r2SCAN on rescaled RPBE geometries gives diffusion of interstitial fluorine in nickel (Ni) in Fm$\bar{3}$m, #225 (spin-polarized, FM order) (remark: not checked against measurements; this functional tends to overestimate metals' moments) a migration barrier for diffusion in three dimensions (without zero-point energy) of 0.73 eV and a migration barrier for diffusion in three dimensions (with zero-point energy from RPBE) of 0.70 eV.

r2SCAN+rVV10 on rescaled r2SCAN geometries predicts that diffusion of interstitial boron in titanium (Ti) in P6$_{3}$/mmc, #194 (remark: the same calculation in r2SCAN missed its lab check on diffusivities) has a migration barrier for diffusion in three dimensions (without zero-point energy) of 1.43 eV and a migration barrier for diffusion in three dimensions (with zero-point energy from r2SCAN) of 1.39 eV.